Calculated properties

Task: estimate the AM05 result for MnNi3Ga2 (space group P-3m1) (+0.75% biaxial strain in the (0001) plane).
Answer: DOS within ~0.2 eV of E_F 0.603 states/eV per atom, spin polarisation in the vicinity of the Fermi level -25.01 % and maximum site-projected spin moment 3.360 Bohr magnetons

Task: estimate the r2SCAN+rVV10 result for orthorhombic AlGa2Mn3 (space group #65) ([010], [001] shear strain component = +3%).
Answer: DOS within ~0.2 eV of E_F 0.443 states/eV per atom, spin polarisation in the vicinity of the Fermi level -34.68 %, maximum site-projected spin moment 2.964 Bohr magnetons, strain-induced change in total energy 3.778 meV/atom and σ_shear 3.073 GPa

Task: estimate the DFT-HSE06 result for Os2S5 (space group C2/m) (remark: doubtful).
Answer: DOS within ~0.2 eV of E_F 0.234 states/eV per atom

Q: What does DFT-PBEsol give for orthorhombic Si7C (space group #38) ([100], [001] shear strain component = +2.25%)?
A: The DOS within ~0.2 eV of E_F is 0.115 states/eV per atom, the strain-induced change in total energy is 2.019 meV/atom and the σ_shear is 1.656 GPa.